Computed values

tetragonal Mo3W2Ta [P4/mmm, No. 123] | LDA (VWN) | electronic density of states near the Fermi level (within about 0.4 eV): 0.512 states/eV per atom
monoclinic BeRbI3 [C2/m, No. 12] | DFT-HSE06 | enthalpy of formation: -1.16 eV per atom
ilmenite-type cadmium metastannate, C(i) (q = 0), periodic cell with 40 atoms | DFT-r2SCAN | maximum change in position of a host atom: 0.958 Å
trigonal Mn2SrSb2 [P-3m1, No. 164] | DFT-r2SCAN | largest on-site spin moment: 4.381 Bohr magnetons
monoclinic Zn2Hg3MgS6 [Cm, No. 8] | HSE12 | calculated largest energy gap near the Fermi level: 2.172 eV | calculated energy gap between occupied and unoccupied states: 2.172 eV
trigonal Al2Ti3HfC2 [P3m1, No. 156], Mg(Ti) (site 3 of 3), 1 in every 12 substituted | MS1 | substitutional energy: 2.36 eV
permingeatite (Cu3SbSe4), Rh(Sb), 1 in every 4 substituted | MACE-MPA-0 (machine-learned potential) | substitutional energy: 0.55 eV
trigonal Al4In2P3As3 [P3m1, No. 156], Sb(P) (site 3 of 3), 1 in every 12 substituted | DFT-r2SCAN | lattice parameter a: 4.051 Å | c lattice constant: 20.04 Å | average bond length at the dopant site (4 nearest neighbors): 2.648 Å | volume change per atom: 1.491 %
orthorhombic ZnBeGe2N4 [Ama2, No. 40] | DFT-PBEsol | electron band mass: 0.22 m_0
orthorhombic Ga2Os [Fddd, No. 70], (001) surface, 4.3 Å thin film | DFT-PBEsol | WF: 4.71 eV
Co6HfSi4 [P-6m2] | DFT-PBEsol | electronic density of states near the Fermi level (within about 0.4 eV): 0.633 states/eV per atom
tetragonal RhIrGe4 [I41/amd, No. 141], (010) surface, 8.3 Å thin film | HSE03+SOC | electronic density of states near the Fermi level (within about 0.2 eV): 0.401 states/eV per atom
rhombohedral HgSrO2 [R-3m, No. 166], Hg(Sr) (q = 0), 28-atom host supercell, chemical potentials taken from the elemental phases | PBEsol+D3(BJ) (remark: doubtful: it includes the strain energy of another functional's geometry) | ΔEf: 6.24 eV
HfZr2Ti2N5 [I4mm] | N12 | electronic density of states near the Fermi level (within about 0.2 eV): 0.407 states/eV per atom
rhombohedral V2NbHfC4 [R3m, No. 160], Mn(V) (site 1 of 4), x_Mn = 8.33% | DFT-PBEsol | electronic density of states near the Fermi level (within about 0.4 eV): 0.424 states/eV per atom | spin polarization around the Fermi energy: 1.68 % | M_tot per cell: 2.201 Bohr magnetons | largest on-site spin moment: 1.972 Bohr magnetons
cubic GaFeMnV [F-43m, No. 216], (110) surface, 8.0 Å thin film | r²SCAN+rVV10 (remark: doubtful) | WF: 4.57 eV
rhombohedral Bi2S3 (bismuth(III) sulfide) [R-3c, No. 167] | DFT-PBEsol | calculated bandgap energy: 0.95 eV; vs experimental value: Bi2S3 (orthorhombic, Pnma): band gap 1.25 eV
monoclinic Na2MnSiO4 (sodium manganese silicate) [Pc, No. 7] | N12 | largest on-site spin moment: 4.338 Bohr magnetons
trigonal MoTaSSe3 [P3m1, No. 156], As(S) (next to 3 Mo), 1 in every 6 substituted | MACE-MPA-0 (machine-learned potential) (remark: doubtful: it includes the strain energy of another functional's geometry) | substitutional energy: 1.50 eV
TiAl3-type InPd3 [I4/mmm, No. 139], Hg(In), 1 in every 8 substituted | DFT-HSE06 | substitutional energy: 1.34 eV
tetragonal Mg10La3BaSi6 [I4mm, No. 107] | DFT-PBEsol | enthalpy of formation: -0.35 eV per atom
monoclinic Sn3HfO8 [P2, No. 3] | DFT-r2SCAN | electron band mass: 0.30 m_0
rhombohedral Fe3VTa2 [R-3m, No. 166] | PBEsol+DMFT | maximum dynamically screened moment of a d shell in the paramagnetic state: 0.640 Bohr magnetons | max. instantaneous d moment: 1.907 Bohr magnetons
Mg5Rh4In [P4/mmm] | DFT-r2SCAN | average volume per atom: 16.1 Å^3/atom